DFT results

We ran GFN1-xTB (tight binding) on a neutral S vacancy (next to 3 Nb) in NbWS4 in P-6m2 (24-atom cell) and found that its density of states within about 0.4 eV of the Fermi energy is 0.434 states/eV per atom. We ran LDA on chalcopyrite zinc germanium diarsenide and found that its formation enthalpy is -0.13 eV/atom. Experimentally, ZnGeAs2 (I-42d) has a formation enthalpy of -73.2 kJ/mol. When LiCdC12 in No. 191 is calculated with PBE, the density of states within about 0.4 eV of the Fermi energy is 0.130 states/eV per atom. We ran PBE+D3(BJ) on TaW3Se8 in No. 187 and found that its Hill shear modulus is 40.03 GPa, its aggregate Young's modulus Y (VRH) is 97.16 GPa, its C11 is 187.4 GPa, its C12 is 42.90 GPa, its C13 is 12.23 GPa and its C33 is 68.93 GPa. When a neutral Al-on-Ru antisite in RuAl2 in Fddd (24-atom cell, Ru-rich) is calculated with SevenNet-0 (machine-learned potential), the E_f is 3.18 eV. When neutral Sb on the P site (Sb(P)) in ordered InP0.75Sb0.25 in No. 215 (32-atom cell) is calculated with r²SCAN, the mean outward NN displacement Δr around the defect is 0.198 angstrom and the greatest distance moved by any host atom is 0.199 angstrom. When a neutral N vacancy (site 4 of 8) in Ge3Si3N8 in Cc (28-atom cell) is calculated with PBE, the mean outward NN displacement Δr around the defect is -0.072 angstrom and the greatest distance moved by any host atom is 0.159 angstrom. We ran optB88-vdW on WMoGeSi3 in No. 8 and found that its density of states within about 0.4 eV of the Fermi energy is 0.159 states/eV per atom.